DFT results

monoclinic C₁₈H₁₂Br₂S₄ (P2₁/c) by r²SCAN+rVV10 shifted to the HSE06 gap → refractive index at 589 nm (nearly perpendicular to the ab plane) 2.03, refractive index at 589 nm (along b) 2.70, refractive index at 589 nm (at 10° from a) 2.84